DFT results

Q: What does HSE06 give for the lanthanum–yttrium complex (La_{Zr}–Y_{Zr}) in HfZrO4 (hafnium zirconate) (space group Pc) (polar orthorhombic phase, Hf and Zr in alternate (001) planes, charge -1, spin 1/2, about C1 symmetry, nucleus: O with 1 Hf at 2.06 Å, 1 O at 2.12 Å, 1 Y at 2.23 Å and 1 La at 2.29 Å, with the most spin) (remark: this charge is never the stable one)?
A: The site-projected net spin of p character (PAW sphere) is 0.476 electrons.

Task: estimate the HSE06 result for the aluminum–chlorine complex (Al_{Zr}–Cl_{O}) in baddeleyite (zirconium oxide) (charge +1, spin 1/2, on the O site with 3 Zr at a mean 2.09 Å, about C1 symmetry, nucleus: O with 4 Zr at 2.14 to 2.41 Å, 2.51 Å from the atom with the most spin) (remark: this charge is never the stable one).
Answer: site-projected net spin of p character (PAW sphere) 0.023 electrons

Q: What does HSE06 give for the nitrogen–tungsten complex (N_{O}–W_{In}) in monoclinic InGaZnO4 (indium gallium zinc oxide) (space group P2/m) (Ga and Zn ordered in rows, charge +1, spin 1/2, on the In site with 6 O at a mean 2.19 Å and the O site with 1 Ga and 3 In at a mean 2.15 Å, about Cs symmetry, nucleus: N with 1 W at 1.80 Å, 1 Ga at 2.04 Å and 2 In at 2.37 Å, part of the defect, 1.8 Å from the atom with the most spin) (remark: sensitive to the k-mesh)?
A: The site-projected net spin of p character (PAW sphere) is -0.039 electrons.

Q: What does HSE06 give for the gallium–vacancy complex (Ga_{Al}–v_{O}) in theta-aluminium oxide (charge +1, spin 1/2, on the Al site with 4 O at a mean 1.77 Å and the O site with 3 Al at a mean 1.83 Å, about Cs symmetry, nucleus: O with 2 Al at 1.75 to 1.87 Å and 1 Ga at 1.83 Å, 1.83 Å from the atom with the most spin, mean of 2 alike) (remark: this charge is never the stable one)?
A: The site-projected net spin of p character (PAW sphere) is 0.052 electrons.

Task: estimate the HSE06 result for the boron–boron complex (B_{Mg}–B_{Mg}) in MgO (magnesia) (charge +1, spin 1/2, about C2 symmetry, nucleus: O with 1 B at 1.49 Å and 5 Mg at 2.10 to 2.41 Å, 1.49 Å from the atom with the most spin, mean of 2 alike) (remark: this charge is never the stable one).
Answer: site-projected net spin of p character (PAW sphere) 0.045 electrons

Task: estimate the HSE06 result for Al on Si's site next to N on O's site in HfSiO4 (space group I41/amd) (charge +3, spin 1/2, about C1 symmetry, nucleus: N with 1 O at 1.16 Å, part of the defect and with the most spin).
Answer: site-projected net spin of p character (PAW sphere) 0.499 electrons

Q: What does HSE06 give for the silicon–silicon complex (Si_{Hf}–Si_{Hf}) in monoclinic hafnium dioxide (charge -1, spin 1/2, about C1 symmetry, nucleus: O with 1 Si at 1.67 Å and 2 Hf at 2.12 to 2.19 Å, 1.67 Å from the atom with the most spin) (remark: this charge is never the stable one)?
A: The site-projected net spin of p character (PAW sphere) is 0.032 electrons.

Task: estimate the HSE06 result for the boron–sodium complex (B_{Si}–Na_{i}) in α-quartz silicon dioxide (space group P3221) (charge -1, spin 1/2, about C1 symmetry, nucleus: O with 2 Si at 1.60 to 1.75 Å and 1 Na at 2.23 Å, 1.75 Å from the atom with the most spin) (remark: this charge is never the stable one).
Answer: site-projected net spin of p character (PAW sphere) 0.068 electrons